[Fe(C6H5N3)(H2O)5]2+ cation in aqueous media, octahedral, quintet, ligand bound by 1 ring N, protonated at ring N; ligand, in any protonation state: benzotriazole
functional: B3LYP-D4/C-PCM with no outer waters
highest vibrational wavenumber in the harmonic approximation: 3832 1/cm

B on Se's site in free-standing monolayer 1T-PtSe2
functional: HSE06
remark: such sites, shapes and spins missed their lab check
M_tot (spin only, q = +1): 2 μB
nearest-neighbour B–Pt distance in charge state +1: 2.08 Å
Bader charge of B for the defect in charge state +1: 0.73 e
M_tot (spin only, q = 0): 1 μB
nearest-neighbour B–Pt distance in charge state 0: 2.03 Å
Bader charge of B for the defect in charge state 0: 0.69 e

wurtzite-type AlN(0001) capacitor with Nb-terminated NbN(111) electrodes at zero bias, d = 8 cation planes, B1-phase NbN strained to be commensurate with the film, one domain, abrupt junctions, P pointing toward higher plane numbers
functional: r²SCAN+rVV10
remark: not checked against measurements; an electrode reconstructed
local cation–anion polar displacement normal to the interface at cation plane 7: 0.58 Å
local cation–anion polar displacement normal to the interface at cation plane 8: 0.61 Å

the gas-phase dissociative ionization e⁻ + GaCpMe → GaMe + Cp⁺ + 2 e⁻
functional: r²SCAN-D4//ωB97X-D3(BJ)
remark: not checked against measurements
thermochemical onset at 0 K: 9.56 eV

SiO2 (space group P3121), α-quartz structure, in tension along [10-1-1], other stresses relaxed
functional: r2SCAN
remark: the indices depend on the axes' setting, which may be turned 180° about c from the usual one
Cauchy stress at 1% tensile strain: 1.30 GPa
Cauchy stress at 2.5% tensile strain: 3.14 GPa
Cauchy stress at 3.8% tensile strain: 4.63 GPa
Cauchy stress at 4.4% tensile strain: 4.88 GPa
Cauchy stress at 4.7% tensile strain: 5.06 GPa

amorphous Ta2O5 with 4.7 OH/nm², reaction Ru(tmm)(CO)3 → Ru(tmm)(CO)2* + CO (Ru(tmm)(CO)3 = tricarbonyl(trimethylenemethane)ruthenium) at a full inhibitor layer of trimethoxy(propyl)silane (bound by Si(nPr)(OMe)3 + H* → SiC5H13O2* + CH4O; 1.6 per nm²), less one molecule per cell,, 1.27 nm² periodic slab, gas held at 10 Pa
functional: transition-state theory on ωB97M-V//r²SCAN+rVV10
remark: not checked against measurements; an unconfirmed saddle; one patch of a glass that a learned potential made; the slab has a lower form; with estimated vibrations
log10 of the rate constant from the adsorbed state in s⁻¹ at 250 °C: -1.7

CH3N(CH3)CH2C(CH3)O* + O* → CH3N(CH3)CH2C(CH2)O* + OH* step on the (111) surface of Cu
functional: harmonic transition-state theory on rev-vdW-DF2
remark: this method missed its lab check on barriers; a lower minimum lies just before the saddle
log10 of the forward reaction rate per site in s⁻¹ at unit coverages and 200 °C: 11.2
log10 of the forward reaction rate per site in s⁻¹ at unit coverages and 300 °C: 11.3
log10 of the forward reaction rate per site in s⁻¹ at unit coverages and 400 °C: 11.3

a-InZnO (In:Zn = 1:3), O atom (bonded to 3 In and 2 Zn; to 2 In and 2 Zn without the defect; 3.72 Å from the defect) at an O vacancy holding one H (charge -1; as H on metal; the missing O was bonded to 3 In and 1 Zn; nearest metals In at 1.7 Å, Zn at 2.0 Å, Zn at 2.2 Å, Zn at 2.7 Å and Zn at 3.0 Å)
functional: r2SCAN
remark: not checked against measurements; a learned potential made the glass; it may ionize in a larger cell; metals trap two of the electrons, and in HSE06 such forms are almost never as stable as charge +1; without the cell's charged background, about 0.2 eV higher per unit of positive charge; with the core hole its sign may differ
initial-state O 1s binding energy relative to the average for oxygen in the defect-free film: -0.20 eV
ΔEB(O 1s, initial state) with respect to the same site in the defect-free cell: -0.08 eV